{"compound": "SnHgF₆", "space_group": "R3̄, rhombohedral", "method": "PBEsol", "remark": "without LO-TO splitting", "highest zone-center phonon frequency [cm⁻¹]": 567}
{"compound": "ZrTe", "space_group": "P4/nmm, tetragonal", "method": "vdW-DF3-opt1", "remark": "without LO-TO splitting", "highest zone-center phonon frequency [cm⁻¹]": 192}
{"compound": "SnSi₅", "space_group": "P3m1, trigonal", "method": "LDA", "remark": "without LO-TO splitting", "highest zone-center phonon frequency [cm⁻¹]": 494}
{"compound": "SnGe", "space_group": "Pmna, orthorhombic", "system": "uniaxial strain ε = +1% along [010]", "method": "GFN1-xTB (tight binding)", "remark": "without LO-TO splitting", "highest zone-center phonon frequency [cm⁻¹]": 223}